formula	symmetry	functional	elastic shear modulus [GPa]	Young's modulus [GPa]	Poisson ratio (ν)	D_calc [g/cm3]	B [GPa]	universal elastic anisotropy index
ScSeBr	Pmmn	r2SCAN+rVV10	20.7	50.1	0.21	4.23	21.8	2.6
Sr3NiRh2O9	P-3m1	r2SCAN+U	74.8	194	0.30	6.15	161	0.01
CdBiSb	#1	r2SCAN+rVV10	10.6	29.3	0.39	8.49	41.0	7.1
AgCu(SeO4)2	#2	r2SCAN	26.0	66.1	0.27	4.75	38.9	1.7
Y2TiNbSi2	P-4m2	r2SCAN	56.5	143	0.26	5.02	99.3	0.87
Sc3Ni8Rh	#160	r2SCAN	79.8	206	0.29	7.55	167	0.12
Ba2Fe2Si2C	#12	r2SCAN	28.8	71.1	0.23	4.98	43.6	0.89
Zr5Zn4Ga	#123	r2SCAN	33.2	90.9	0.37	7.09	114	6.8
Cu3Ga	#139	r2SCAN	41.3	113	0.37	8.91	149	4.6
Ag9Au2Sn	#123	r2SCAN	24.8	69.0	0.39	11.5	104	1.3
LaCuMgTe3	#11	r2SCAN+rVV10	24.6	62.9	0.28	6.04	46.2	0.57
NiFeSi2O6	C2/c	r2SCAN+U	61.8	156	0.26	4.25	88.6	1.8